crystal & symmetry & theory & remark & net spin moment [μ_B/atom] \\
\hline
NaCa₃Bi₃ & R3c & PBEsol & - & 0.00 \\
Ta2O5 & Pmmn & r²SCAN & - & 0.00 \\
Ni₃H₂Se & I4/mmm & PBEsol & - & 0.00 \\
LiLa₃Y₃Al₃Te₂Se₁₂ & P3 & r2SCAN+rVV10 & - & 0.00 \\
Tl₂Si₂O₅ & R32 & r²SCAN & - & 0.00 \\
ZnGa₂GeO₆ & R3 & r²SCAN & - & 0.00 \\
Cu(BF₄)F & P-1 & r2SCAN+U+rVV10 & - & 0.00 \\
MnGe₇O₁₆ & Cmmm & HSE06 & the magnetic order is undecided & 0.12 \\